{"formula": "Ga₃Al₃AsP₅", "sg": "Cm", "xc": "DFT-r2SCAN", "remark": "doubtful: it includes the strain energy of another functional's geometry", "energy of mixing ΔE_mix (reference states: GaAlAs₂ and GaAlP₂, both in space group P1) [meV/atom]": 3.358}
{"formula": "Ga3Al3As2P4", "sg": "Cm", "xc": "AM05", "remark": "doubtful: it includes the strain energy of another functional's geometry", "energy of mixing ΔE_mix (reference states: GaAlAs₂ and GaAlP₂, both in space group P1) [meV/atom]": 6.761}